DFT results

HSE predicts that an O vacancy plus Cl close to the interface between SiO2 and a polar face of GaN (SiO2/GaN interface #1 (Ga-polar, (0001)), 0.7 Å on the amorphous SiO2 side) (remark: one site in one model) has a net spin magnetic moment in charge state 0 of 1 μB, a nearest-neighbour distance of the Cl atom (Cl–Si), q = 0 of 2.142 Å, an IAO-based partial atomic charge on Cl at total charge 0 of -0.10 e and a Hirshfeld spin population of the most spin-polarized atom, Ga, charge state 0 of 0.53 μB. HSE gives OH on S's site in free-standing monolayer MoSSe (Janus 2H) (remark: such sites, shapes and spins missed their lab check) an overall spin moment when the charge is +1 of 0.0 μB and an overall spin moment when the charge is 0 of 1 μB. HSE predicts that an O vacancy near the interface of amorphous La2O3 on amorphous SiO2 (6.1 Å into the amorphous La2O3 from interface 1, at a site bonded to 4 La) (remark: one site in one model) has a net spin magnetic moment in charge state +1 of 1 μB, a closest La–La distance across the vacancy at charge +1 of 4.17 Å and a Hirshfeld spin population of the most spin-polarized atom, La, charge state +1 of 0.26 μB. RPBE-D3(0) on r2SCAN+rVV10 geometries gives one H2S molecule on free-standing monolayer 1H-MoS2 with a vacancy of one Mo and all its six S neighbours (dissociated and chemisorbed) (remark: one such state, which may not be the lowest) a total magnetization of 2 μB, a m_opp,max within the PAW sphere of 0.26 μB and a m_max in the PAW sphere of 0.52 μB.